Computed values

At the r2SCAN meta-GGA level, a-Al$_{0.41}$Hf$_{0.38}$Ta$_{0.21}$O$_{1.9}$ (remark: a learned potential made the glass) shows a static relative permittivity of 14.5.

According to r2SCAN with HSE06's shift, amorphous Si39Ge21Se40 (remark: a learned potential made the glass) has a n(1550 nm) of 3.008.

According to HSE06 hybrid DFT, a-SiYAlO$_{x}$N$_{y}$ (Si:Y:Al = 37:36:27, O:N = 80:20) (remark: a learned potential made the glass) has a calculated E$_{g}$ including tail states of 4.45 eV.

At the r2SCAN meta-GGA level, amorphous Hf70Al30 oxynitride with 50% N (remark: a learned potential made the glass) shows a static relative permittivity of 21.4.

According to r2SCAN with HSE06's shift, amorphous Zr50La40Hf10 oxide (remark: a learned potential made the glass) has a calculated Tauc band gap of 5.21 eV and a n(633 nm) of 2.117.

According to r2SCAN meta-GGA, amorphous Ni$_{0.42}$W$_{0.35}$B$_{0.15}$P$_{0.08}$ alloy (remark: a learned potential made the glass) has a material density of 12.96 g/cm³, a mean coordination number ⟨r⟩ of 11.7, an average bond distance of 2.547 Å and a formation energy E$_{f}$ of -0.0170 eV atom⁻¹.

At the r2SCAN with HSE06's shift level, a-Si$_{0.8}$Zr$_{0.09}$B$_{0.06}$Ca$_{0.05}$O$_{1.92}$ (remark: a learned potential made the glass) shows a calculated Tauc band gap of 6.17 eV and a n(633 nm) of 1.518.

According to r2SCAN with HSE06's shift, a-Ge$_{0.21}$Te$_{0.5}$Se$_{0.29}$ (remark: a learned potential made the glass; this method failed a lab check: Tauc gap, between like materials) has a calculated Tauc band gap of 0.829 eV.

At the r2SCAN meta-GGA level, amorphous Sb18Ge12Ag10Se60 (remark: a learned potential made the glass) shows a static relative permittivity of 16.9.

At the r2SCAN+rVV10 level, a-Si$_{0.5}$K$_{0.3}$Na$_{0.11}$P$_{0.09}$O$_{1.43}$ (remark: a learned potential made the glass) shows a material density of 2.373 g/cm³, a tensile modulus of 35.9 GPa, an avg. CN of cations of 4.93, an average bond distance of 2.204 Å and a formation energy E$_{f}$ of -2.72 eV atom⁻¹.

At the r2SCAN with HSE06's shift level, a-SiAlO$_{x}$N$_{y}$ (Si:Al = 64:36, O:N = 80:20) (remark: a learned potential made the glass) shows a calculated Tauc band gap of 5.75 eV and a n(633 nm) of 1.653.

According to r2SCAN meta-GGA, amorphous Zn60W20Ge11In9 oxide (remark: a learned potential made the glass) has a static relative permittivity of 14.1.

According to a learned potential, a-Si$_{0.2}$As$_{0.15}$S$_{0.65}$ has a mass density ρ$_{m}$ of 2.080 g/cm³, a number density of atoms of 33.23 atoms/nm³ and an average coordination of 2.561.

At the r2SCAN+rVV10 level, a-B$_{0.61}$Y$_{0.39}$O$_{1.5}$ (remark: a learned potential made the glass) shows a material density of 3.666 g/cm³, a tensile modulus of 81.8 GPa, an avg. CN of cations of 4.62, an average bond distance of 1.941 Å and a formation energy E$_{f}$ of -3.13 eV atom⁻¹.

According to r2SCAN meta-GGA, amorphous Fe$_{0.56}$Co$_{0.24}$B$_{0.2}$ alloy (remark: a learned potential made the glass) has a material density of 7.629 g/cm³, a mean coordination number ⟨r⟩ of 12.2, an average bond distance of 2.457 Å and a formation energy E$_{f}$ of 0.0104 eV atom⁻¹.

At the r2SCAN+rVV10 level, a-Al$_{0.73}$Si$_{0.17}$Hf$_{0.1}$O$_{1.635}$ (remark: a learned potential made the glass) shows a material density of 3.822 g/cm³, a tensile modulus of 142 GPa, an avg. CN of cations of 4.68, an average bond distance of 1.827 Å and a formation energy E$_{f}$ of -3.21 eV atom⁻¹.

According to r2SCAN with HSE06's shift, a-Ge$_{0.11}$Te$_{0.6}$S$_{0.29}$ (remark: a learned potential made the glass; this method failed a lab check: Tauc gap, between like materials) has a calculated Tauc band gap of 0.707 eV.

At the a learned potential level, a-LaSiO$_{x}$N$_{y}$ (La:Si = 64:36, O:N = 70:30) shows a mass density ρ$_{m}$ of 5.317 g/cm³, a number density of atoms of 64.83 atoms/nm³ and a cation coordination number (average) of 5.823.

According to r2SCAN meta-GGA, a-Al$_{0.7}$Si$_{0.22}$Ti$_{0.08}$O$_{1.65}$ (remark: a learned potential made the glass) has a static relative permittivity of 8.46.

According to r2SCAN+rVV10, amorphous Si85Al15 oxynitride with 20% N (remark: a learned potential made the glass) has a material density of 2.586 g/cm³, a tensile modulus of 111 GPa, an avg. CN of cations of 4.04, an average bond distance of 1.677 Å and a formation energy E$_{f}$ of -2.52 eV atom⁻¹.

According to r2SCAN+rVV10, amorphous Zr54Ti46 oxide (remark: a learned potential made the glass) has a material density of 4.814 g/cm³, a tensile modulus of 132 GPa, an avg. CN of cations of 6.21, an average bond distance of 2.056 Å and a formation energy E$_{f}$ of -3.49 eV atom⁻¹.

According to r2SCAN+rVV10, a-Si–C (84 at.% Si and 16 at.% C, ρ = 2.224 g/cm³) (remark: a learned potential made the glass) has a tensile modulus of 119 GPa, an average bond distance of 2.251 Å, a formation energy E$_{f}$ of 0.294 eV atom⁻¹ and a hydrostatic stress (compression positive) of -5.1 GPa.

At the r2SCAN with HSE06's shift level, a-SiO$_{x}$N$_{y}$ (O:N = 44:56) (remark: a learned potential made the glass) shows a calculated Tauc band gap of 4.83 eV and a n(633 nm) of 1.821.

According to r2SCAN+rVV10, a-Si$_{0.37}$S$_{0.63}$ (remark: a learned potential made the glass) has a material density of 1.686 g/cm³, a tensile modulus of 13.4 GPa, a mean coordination number ⟨r⟩ of 2.75, an average bond distance of 2.157 Å and a formation energy E$_{f}$ of -0.572 eV atom⁻¹.

At the r2SCAN+rVV10 level, a-Ti$_{0.85}$Pb$_{0.15}$O$_{1.85}$ (remark: a learned potential made the glass) shows a material density of 4.845 g/cm³, a tensile modulus of 98.8 GPa, an avg. CN of cations of 5.79, an average bond distance of 2.058 Å and a formation energy E$_{f}$ of -3.10 eV atom⁻¹.

According to r2SCAN+rVV10, a-SiAlO$_{x}$N$_{y}$ (Si:Al = 61:39, O:N = 39:61) (remark: a learned potential made the glass) has a material density of 2.957 g/cm³, a tensile modulus of 193 GPa, an avg. CN of cations of 4.09, an average bond distance of 1.766 Å and a formation energy E$_{f}$ of -1.84 eV atom⁻¹.

At the r2SCAN with HSE06's shift level, a-SiAlO$_{x}$N$_{y}$ (Si:Al = 53:47, O:N = 85:15) (remark: a learned potential made the glass) shows a calculated Tauc band gap of 5.95 eV and a n(633 nm) of 1.662.

At the r2SCAN meta-GGA level, a-Ti$_{0.88}$Al$_{0.12}$O$_{1.94}$ (remark: a learned potential made the glass) shows a static relative permittivity of 27.7.

According to r2SCAN+rVV10, amorphous Sb20As7Se73 (remark: a learned potential made the glass) has a material density of 4.869 g/cm³, a tensile modulus of 17.8 GPa, an average bond distance of 2.538 Å and a formation energy E$_{f}$ of -0.0558 eV atom⁻¹.

According to r2SCAN with HSE06's shift, a-Ti$_{0.75}$Pb$_{0.15}$Bi$_{0.1}$O$_{1.8}$ (remark: a learned potential made the glass) has a calculated Tauc band gap of 3.70 eV and a n(633 nm) of 2.414.

According to r2SCAN+rVV10, a-P$_{0.1}$Te$_{0.64}$Se$_{0.26}$ (remark: a learned potential made the glass) has a material density of 5.153 g/cm³, a tensile modulus of 17.4 GPa, a mean coordination number ⟨r⟩ of 2.23, an average bond distance of 2.636 Å and a formation energy E$_{f}$ of 0.0993 eV atom⁻¹.

At the r2SCAN meta-GGA level, a-SiAlYO$_{x}$N$_{y}$ (Si:Al:Y = 52:29:19, O:N = 60:40) (remark: a learned potential made the glass) shows a static relative permittivity of 9.49.